Calculated properties

| Compound | Symmetry | Case | Method | Remark | Formation energy [eV] |
|---|---|---|---|---|---|
| As2 Ga1 In2 Sb1 | P3m1 | neutral Inᵢ defect, 24 atoms per supercell, pure elements as reference | r²SCAN+rVV10 | doubtful: it includes the strain energy of another functional's geometry | 1.76 |
| trivanadium tetrasulfide (V₃S₄) | P6₃/m | neutral v_S defect (6-fold site), 28-atom cell, S-rich growth conditions | SevenNet-0 (machine-learned potential) | - | 2.68 |
| Hf1 O8 Si1 Zr2 | I4̄ | neutral Oᵢ defect, 24 atoms per supercell, pure elements as reference | MACE-MPA-0 (machine-learned potential) | - | 2.03 |
| Bi2 Ge1 Te4 | R3̄m | neutral Cuᵢ defect, 28 atoms per supercell, pure elements as reference | SevenNet-0 (machine-learned potential) | doubtful: it includes the strain energy of another functional's geometry | 0.36 |
| Al1 As2 Bi2 Ga3 | P3m1 | neutral Al_Ga defect (site 2 of 3), 32 atoms per supercell, pure elements as reference | PBE | - | -0.14 |
| Ge3 N4 O2 Si1 | P1 | neutral V_N defect (site 1 of 4), 30 atoms per supercell, pure elements as reference | PW91 | doubtful: it includes the strain energy of another functional's geometry | 3.39 |
| tantalum niobium nitride Ta₅NbN₆ | P6̄ | neutral V_Ta defect (site 2 of 4), 36 atoms per supercell, pure elements as reference | PBEsol | - | 4.28 |
| rock-salt lead selenide | Fm3̄m | neutral V_Se defect, 32-atom cell, Se-rich growth conditions | SevenNet-l3i5 (machine-learned potential) | - | 1.96 |